Computed values

| Compound | Space group | Case | Theory | Remark | Substitution energy [eV] |
|---|---|---|---|---|---|
| ScGa3Al3N7 | Cm | Cd substituting for Al (site 2 of 3), 1 in 9 | GGA-PBEsol | - | 5.5 |
| hexagonal RbKSc₂S₄ | #187 | Ca(Sc) defect, site fraction 1/8 | mBEEF | doubtful: it includes the strain energy of another functional's geometry | 2.2 |
| SrZn2 | P63/mmc | Mg substituting for Zn (6-fold site), 1 in 24 | r²SCAN | - | 0.4 |
| trigonal AlB₂ | #164 | Nb(Al) defect, site fraction 1/18 | r²SCAN+SOC | - | -1.8 |
| CuBC4N4 | P-43m | In substituting for Cu, 1 in 4 | TPSS | doubtful: it includes the strain energy of another functional's geometry | 4.6 |
| tetragonal FrAlGe | #129 | As(Ge) defect, site fraction 1/8 | HSE06 | doubtful: it includes the strain energy of another functional's geometry | -1.0 |
| Na2TeO3 | P21/c | Se substituting for O (site 3 of 3), 1 in 24 | r²SCAN | - | 3.0 |
| L12 TiPd₃ | - | Ag(Pd) defect, site fraction 1/24 | HSE06 | doubtful: it includes the strain energy of another functional's geometry | 1.7 |
| orthorhombic Sc₃Co₂Si₃ | #63 | Zn(Si) defect (next to 3 Co, 5 Sc and 1 Si), site fraction 1/18 | GGA-PBEsol | - | 1.7 |
| Na2MnTiS4 | P2/m | Cu substituting for Mn, 1 in 4 | GGA-PBEsol | - | 1.1 |
| tetragonal Sr₄SbP₂ | #122 | In(Sb) defect, site fraction 1/4 | HSE06 | - | 0.4 |
| rhombohedral double perovskite Ba₂BiTaO₆ | - | Sb(Bi) defect, site fraction 1/4 | r²SCAN | - | 0.0 |
| purple plague (AuAl₂) | #225 | Mg(Al) defect, site fraction 1/32 | r²SCAN+SOC | doubtful | 0.1 |
| monoclinic Sc₅In₂N₇ | #12 | Mg(Sc) defect (site 1 of 3), site fraction 1/10 | GGA-PBEsol | doubtful: it relaxed to a cell whose proportions differ from the given one's by over 8% | 3.3 |
| monoclinic CaWO₄ | #15 | Re(W) defect, site fraction 1/4 | r²SCAN | - | 3.1 |
| hexagonal Mo₂Ru₃Ni₃ | #187 | Pt(Ru) defect, site fraction 1/9 | LDA | doubtful: it includes the strain energy of another functional's geometry | -0.6 |
| cubic ScNbCo₄ | #216 | Zn(Co) defect, site fraction 1/16 | GGA-PBEsol | - | 0.3 |
| Zr5Al3N | P63/mcm | C substituting for N, 1 in 4 | MACE-MPA-0 (machine-learned potential) | - | 1.8 |
| monoclinic Ga₂Al₂NP₃ | #6 | Si(Al) defect (site 1 of 4), site fraction 1/8 | GGA-PBEsol | - | 0.7 |
| Ga6NP3As2 | Pm | Si substituting for Ga (site 5 of 6), 1 in 12 | GGA-PBEsol | - | 0.4 |
| monoclinic CaIrB | #12 | Hf(Ca) defect, site fraction 1/12 | r²SCAN | - | 1.0 |
| 1T-NbS₂ | - | Sb(S) defect, site fraction 1/18 | r²SCAN+D3(BJ) | - | 2.1 |
| hexagonal Ti₄SnPN₂ | #187 | Zr(Ti) defect (site 2 of 2), site fraction 1/16 | vdW-DF3-opt1 | - | 0.2 |
| TaS2 | R-3m | Mo substituting for Ta, 1 in 8 | rVV10 | - | 1.3 |
| rhombohedral Ti₂S₃ | #148 | Sb(S) defect, site fraction 1/18 | GGA-PBEsol | - | 2.5 |
| HfRuPdGa | I-4m2 | Zr substituting for Hf, 1 in 8 | r²SCAN | - | 0.1 |
| InAl2NAs2 | Cm | S substituting for N, 1 in 6 | MS-B86bl | doubtful: it includes the strain energy of another functional's geometry | -0.7 |
| Y2RuFeSi2 | P-4m2 | Ge substituting for Si, 1 in 8 | TM | doubtful: it includes the strain energy of another functional's geometry | 0.3 |
| rhombohedral MoNi₂Si₃ | #160 | As(Si) defect (site 2 of 3), site fraction 1/12 | GGA-PBEsol | - | 0.8 |
| A15 Ti₃Au | - | Pb(Au) defect, site fraction 1/8 | r²SCAN | - | 1.0 |
| OsHCl6 | C2/m | Mn substituting for Os, 1 in 4 | rVV10 | - | -1.5 |
| monoclinic SnSi₇C₈ | #5 | N(C) defect (site 1 of 4), site fraction 1/24 | PET-MAD-S 1.6 (machine-learned potential) | doubtful: the cell isn't fully relaxed | -1.2 |